Calculated properties

compound, system, method, remark, result
amorphous Ga-Zn oxide (Ga:Zn = 1:5), "Zn atom (bonded to 3 O; to 4 O without the defect; 2.83 Å from the defect) at an O vacancy holding one H (charge +1; as H on metal; the missing O was bonded to 1 Ga and 3 Zn; nearest metals Ga at 1.8 Å, Zn at 2.1 Å, Zn at 2.6 Å, Zn at 2.8 Å and Ga at 3.2 Å)", r²SCAN, such values missed their lab check; a learned potential made the glass, ⁶⁷Zn quadrupole coupling constant (C_Q) 59.1 MHz; asymmetry parameter of the nuclear quadrupole interaction 0.29
amorphous In-Zn oxide (In:Zn = 1:2), "Zn atom (bonded to 4 O; 3.94 Å from the defect) at interstitial H (charge +1; as a hydroxyl; nearest metals Zn at 2.2 Å, Zn at 2.5 Å, In at 2.6 Å, In at 2.6 Å and In at 2.8 Å)", HSE06 on r2SCAN geometries, such values missed their lab check; a learned potential made the glass, ⁶⁷Zn quadrupole coupling constant (C_Q) 14.4 MHz
amorphous InZnO_x (In/Zn = 1/5), "Zn atom (bonded to 4 O; 3.78 Å from the defect) at an O vacancy (charge 0; the missing O was bonded to 2 In and 2 Zn; nearest metals In at 1.7 Å, Zn at 1.9 Å, Zn at 2.1 Å, In at 2.9 Å and Zn at 3.2 Å)", r²SCAN, such values missed their lab check; a learned potential made the glass; it may ionize in a larger cell, ⁶⁷Zn quadrupole coupling constant (C_Q) -13.8 MHz; asymmetry parameter of the nuclear quadrupole interaction 0.31
amorphous Ga-Zn oxide (Ga:Zn = 1:1), "Zn atom (bonded to 4 O at 1.95 to 2.01 Å) (the lower in coupling of 2 such), defect-free, quenched sample 4", LAK on r2SCAN geometries, "such values missed their lab check; a learned potential made the glass; the sign means little, as η is near 1", ⁶⁷Zn quadrupole coupling constant (C_Q) -13.4 MHz
amorphous GaZnO_x (Ga/Zn = 1/2), "Zn atom (bonded to 3 O; to 4 O without the defect; 1.54 Å from the defect) at an O vacancy (charge 0; the missing O was bonded to 2 Ga and 2 Zn; nearest metals Ga at 1.5 Å, Zn at 1.5 Å, Ga at 1.9 Å, Zn at 2.9 Å and Ga at 3.5 Å)", r²SCAN, such values missed their lab check; a learned potential made the glass, ⁶⁷Zn quadrupole coupling constant (C_Q) -11.4 MHz; asymmetry parameter of the nuclear quadrupole interaction 0.74
amorphous InZnO_x (In/Zn = 1/3), "Zn atom (bonded to 5 O; to 4 O without the defect; 2.90 Å from the defect) at interstitial H (charge -1; as a hydroxyl; nearest metals In at 2.6 Å, Zn at 2.7 Å, In at 2.7 Å, Zn at 2.9 Å and Zn at 2.9 Å)", r²SCAN, "such values missed their lab check; a learned potential made the glass; it may ionize in a larger cell; metals trap two of the electrons, and in HSE06 such forms are almost never as stable as charge +1; includes a lasting rearrangement of the glass; the sign means little, as η is near 1", ⁶⁷Zn quadrupole coupling constant (C_Q) 27.1 MHz; asymmetry parameter of the nuclear quadrupole interaction 0.97
amorphous indium gallium zinc oxide with an atomic ratio of In:Ga:Zn = 2:1:3, "Zn atom (bonded to 4 O; to 5 O without the defect; 3.02 Å from the defect) at an O vacancy (charge +2; the missing O was bonded to 2 In and 2 Zn; nearest metals In at 2.3 Å, In at 2.6 Å, Zn at 2.7 Å, Zn at 3.0 Å and Zn at 3.1 Å)", r²SCAN, such values missed their lab check; a learned potential made the glass, ⁶⁷Zn quadrupole coupling constant (C_Q) -16.1 MHz; asymmetry parameter of the nuclear quadrupole interaction 0.41
amorphous In-Ga-Zn oxide (In:Ga:Zn = 5:1:6), "Zn atom (bonded to 5 O; 3.81 Å from the defect) at an O vacancy holding one H (charge +1; as H on metal; the missing O was bonded to 3 In; nearest metals In at 2.1 Å, In at 2.3 Å, In at 2.5 Å, Zn at 3.4 Å and In at 3.5 Å)", r²SCAN, such values missed their lab check; a learned potential made the glass, ⁶⁷Zn quadrupole coupling constant (C_Q) -24.1 MHz; asymmetry parameter of the nuclear quadrupole interaction 0.82